Simulation summary

Calculations on SnPt₂MoS₈ (space group Cm) with HSE06 yield a calculated Eg of 0.0 eV.
Calculations on BN (space group Fmm2) (+2.4% biaxial strain in the (010) plane) with GW (G0W0 from PBE) yield a calculated Eg of 4.7 eV. Experimentally, unstrained BN (phase not stated) has a band gap of 6.0 eV (indirect).
With PBEsol, we obtain for AlBN₂ (space group P3m1) (under 2 GPa) a calculated Eg of 4.0 eV.
Calculations on HfSnO4 (space group Cmmm) (+1% uniaxial strain along [100]) with WC yield a calculated Eg of 2.0 eV.
With SCAN, we obtain for K₃NaCr₂O₈ (space group P3̄m1) (under 6 GPa) a calculated Eg of 3.1 eV.
With PBEsol, we obtain for Al3PAs2 (space group P3m1) a calculated Eg of 1.3 eV.
With HSE06@PBE, we obtain for Cs₂PbO₃ (space group Cmcm) a calculated Eg of 3.0 eV.
Calculations on K₂PtC₂ (space group P3̄m1) ((0001)-plane biaxial strain: +2%) with GLLB-SC yield a calculated Eg of 2.4 eV.
With B3PW91, we obtain for HgCdS₂ (space group P6₃mc) ([0001], [112̄0] shear strain component = +2.25%) a calculated Eg of 1.3 eV.
With r2SCAN, we obtain for Cd₃Se₂Te (space group P3m1) a calculated Eg of 0.6 eV.
Calculations on Hg₂ZnSe₃ (space group C2) with PBE+D3 yield a calculated Eg of 1.0 eV.
Calculations on LaTaO₄ (lanthanum tantalate) (space group I4̄m2) with GW (G0W0 from PBE) yield a calculated Eg of 3.7 eV.
With PBE, we obtain for PbSn3S4 (space group R-3m) a calculated Eg of 0.0 eV.
Calculations on LiOH (lithium hydroxide) (space group P4/nmm) (+2% equibiaxial strain in (001), other strain components zero) with HSE06@PBE yield a calculated Eg of 6.1 eV.
With r2SCAN, we obtain for GdCl3 (space group P63/m) (+2% uniaxial strain along [0001], other dimensions held) a calculated Eg of 3.4 eV.
With r2SCAN, we obtain for K₂AuP (space group Cmcm) a calculated Eg of 1.1 eV.
With r2SCANh, we obtain for K2NiF4-type Sr₂ZrO₄ a calculated Eg of 4.6 eV.
With HSE06, we obtain for ZrCrN2 (space group P-3m1) (remark: not the ground state) a calculated Eg of 0.0 eV.
With PBE, we obtain for YF₃ (yttrium trifluoride) (space group Fm3̄m) a calculated Eg of 5.7 eV.
With PBE, we obtain for NiCu₂Al₃ (space group P3̄m1) a calculated Eg of 0.0 eV.
Calculations on MgMnO₂ (space group C2/m) with HSEsol yield a calculated Eg of 3.5 eV.
Calculations on 1T-tin(IV) selenide ((0001)-plane biaxial strain: +1.5%) with GW (G0W0 from PBE) yield a calculated Eg of 0.5 eV. As measured, unstrained SnSe2 (CdI2 type (C6), P-3m1) has a band gap of 1.0 eV (indirect).
Calculations on BiRuLa₂O₆ (space group R3) with HSE06 yield a calculated Eg of 0.0 eV.
With r2SCAN, we obtain for Co9S8 (space group Fm-3m) (+1.5% biaxial strain in the (110) plane) a calculated Eg of 0.0 eV. Measurements on unstrained Co9S8 (Fm-3m) find a band gap of 0 eV (metallic, no gap).